| Compound | Symmetry | System | Method | Remark | Result |
|---|---|---|---|---|---|
| cubic CoCrFePb | F-43m | on the lattice of CrFeCoGe | GGA-PBEsol | - | total magnetic moment per atom 0.76 μB/atom |
| tetragonal LaNb2Ru3 | P4/mmm | - | HSE | - | V/N 17.8 Å^3/atom |
| monoclinic Se4VZr | C2/m | - | r²SCAN-L | - | mean density of states in a window of roughly ±0.2 eV centred on E_F 0.429 states/eV per atom; spin polarization near the Fermi level 71.64 %; largest atomic spin magnetic moment 1.340 Bohr magnetons |
| monoclinic N3RuW2 | Cm | on the lattice of TiW2N3 | rev-vdW-DF2 | - | mean density of states in a window of roughly ±0.2 eV centred on E_F 0.438 states/eV per atom |
| TiCrRu2Ir4 | P4/mmm | - | GGA-PBEsol | - | elastic constant C33 498.9 GPa; elastic constant C44 260.1 GPa; max. Γ phonon freq. (computed cell) 262.4 cm^-1; energy relative to the composition-weighted average of TiCrIr6 and TiCrRu6 in their P4/mmm forms -35.96 meV atom⁻¹; polycrystalline Poisson's ratio ν (Hill average) 0.258; polycrystalline longitudinal sound velocity 5.979 km/s |
| cubic Ag2B | Fm-3m | - | PET-OMAD-S (machine-learned potential) | - | V/N 14.1 Å^3/atom |
| BF2 | P21/c | at 4 GPa | PET-OMAD-S+D3(BJ) (machine-learned potential) | without LO-TO splitting | highest optical phonon frequency at Γ 1415 cm^-1 |
| cubic AuMgSc2 | Fm-3m | - | DFT-LDA | - | V/N 19.2 Å^3/atom |
| tetragonal PW2 | I4/mcm | - | GGA-PBEsol | - | softest optical mode frequency at q = 0 (negative if unstable) 101.3 cm^-1 |
| MgCd2Zn2O5 | Imm2 | - | GGA-PBEsol | - | softest optical mode frequency at q = 0 (negative if unstable) 50.26 cm^-1; average lattice thermal conductivity at 300 K 12.60 W m⁻¹ K⁻¹; average κ_L at 300 K (isotopically pure) 13.25 W m⁻¹ K⁻¹ |
| orthorhombic Nb2PdPt5 | C222 | - | r²SCAN | - | calculated band gap 0.00 eV |
| tetragonal InNi2Pt3 | P4/mmm | - | MS0 | doubtful | V/N 14.2 Å^3/atom |
| tetragonal AlLaZn3 | I4mm | - | HSE | - | softest optical mode frequency at q = 0 (negative if unstable) 73.28 cm^-1 |
| hexagonal MgNSc2 | P6_3/mmc | - | GGA-PBEsol | - | enthalpy of formation -1.05 eV atom⁻¹ |
| rhombohedral STeZn2 | R3m | - | GGA-PBEsol | without LO-TO splitting | highest optical phonon frequency at Γ 298 cm^-1 |
| tetragonal NiPd2Ta | P4/mmm | -2.4% biaxial strain in the (001) plane | r²SCAN | - | lattice parameter a 3.738 Å; c-axis length 4.001 Å; ρ 13.44 g cm⁻³; average distance from each atom to its closest neighbor 2.643 Å; minimum first-shell coordination distance d_min of Ta 2.643 Å; largest Ta–ligand distance in the first coordination shell 2.738 Å |